r²SCAN run on hexagonal Ru in P6_3/mmc, hexagonal, brittle cleavage parallel to the (10-11) crystallographic plane (remark: this method missed its lab check; leaves out plastic flow and lattice trapping) finished: Griffith K_Ic for the least tough crack-front direction = 1.84 MPa m^0.5, maximum Griffith mode-I fracture toughness over crack-front directions = 1.87 MPa m^0.5
CCSD(T)//ωB97X-D3(BJ) run on dissociative ionization of gaseous HfF2Cl into HfFCl + F⁺ + 2 e⁻ by electron impact (remark: not checked against measurements; spin-contaminated) finished: thermochemical threshold at 0 K = 24.06 eV
HSE06 run on HfSb2 in Pnnm, r2SCAN structure, axes c < a < b finished: G/A (ballistic) across (001) = 0.0837 ×10¹⁵ S/m², G/A (ballistic) across (100) = 0.0629 ×10¹⁵ S/m², G/A (ballistic) across (010) = 0.0925 ×10¹⁵ S/m², G/A (ballistic) across (110) = 0.0732 ×10¹⁵ S/m², G/A (ballistic) across (101) = 0.0822 ×10¹⁵ S/m², G/A (ballistic) across (011) = 0.0859 ×10¹⁵ S/m²
ωB97M-V//ωB97X-D3(BJ) run on gaseous MgBr2, name: magnesium dibromide finished: Mg 3s weight in the excess-electron MO of the relaxed anion = 62 %, Br 4p weight in the excess-electron MO of the relaxed anion = 16 %, fraction of the relaxed anion's excess-electron orbital outside the occupied free-atom shells = 20 %, r.m.s. radius of the attached electron's orbital in the geometry-optimised anion = 2.4 angstrom